Sr₂Ca₂Au [C2/m], neutral vacancy on the Ca sublattice (VCa) (site 2 of 2), 30-atom cell, from the pure elements / vdW-DF-C09 (remark: doubtful: it includes the strain energy of another functional's geometry) / formation energy 1.61 eV
Zr₄AlC₃ [P6₃/mmc], neutral interstitial Zr (Zrᵢ), 48-atom cell, from the pure elements / LDA (remark: doubtful: it includes the strain energy of another functional's geometry) / formation energy -0.38 eV
Ca₂SnS₄ [Ama2], neutral interstitial S (Sᵢ), 28-atom cell, from the pure elements / PBEsol / formation energy 0.81 eV
SrY2Al9 [R-3m], neutral Y interstitial, 48-atom cell, from the pure elements / MS-PBEl (remark: doubtful: it includes the strain energy of another functional's geometry) / formation energy 3.24 eV
Al₃As₂Sb [Pm], neutral H interstitial defect (Hᵢ), 48-atom cell, from the pure elements / HSE06 (remark: doubtful: it includes the strain energy of another functional's geometry) / formation energy 1.92 eV
Ni₃Cu₃Sn₂ [Pmmm], neutral Sn-on-Ni antisite (SnNi) (next to 4 Cu, 4 Ni and 4 Sn), 32-atom cell, from the pure elements / PET-OMat-S (machine-learned potential) / formation energy 1.49 eV
YScCSe [R3m], neutral Xe interstitial, 64-atom cell, from the pure elements / r²SCAN / formation energy 9.28 eV
BaRhBiO6 [P312], neutral Bi interstitial, 27-atom cell, from the pure elements / PBEsol / formation energy -2.07 eV